Simulation summary

## B2 PdCu(110) surface (Pm-3m, cubic), 12.8-Å-thick slab
EAM (force field) results
remark: doubtful: this method may have relaxed the cell to another structure than the given one
surface energy σ: 1.52 J m⁻²

## Ru2PtNi (C2/m), (010) surface, 6.7 Å film
GGA-PBE results
surface energy σ: 2.39 J m⁻²

## InGaBAs3(11-20) surface (P3m1, trigonal), 3.9-Å-thick slab
GGA-PBEsol results
surface energy σ: 0.33 J m⁻²

## La3Pb7(100) surface (Cmmm, orthorhombic), 4.8-Å-thick slab
GGA-PBE results
remark: doubtful: it includes the strain energy of another functional's geometry
surface energy σ: 0.64 J m⁻²

## Fe2PtNi(110) surface (Pmmm, orthorhombic), 6.4-Å-thick slab
WC results
remark: doubtful: it includes the strain energy of another functional's geometry
surface energy σ: 2.19 J m⁻²

## cubic cadmium difluoride(110) surface, 9.7-Å-thick slab
GGA-PBEsol results
remark: doubtful: it includes the strain energy of another functional's geometry
surface energy σ: 0.61 J m⁻²

## VFeCoSi(110) surface (F-43m, cubic), 6.0-Å-thick slab
GGA-PBE results
surface energy σ: 2.16 J m⁻²

## MnAu4(110) surface (I4/m, tetragonal), 4.5-Å-thick slab
GGA-PBEsol results
surface energy σ: 1.31 J m⁻²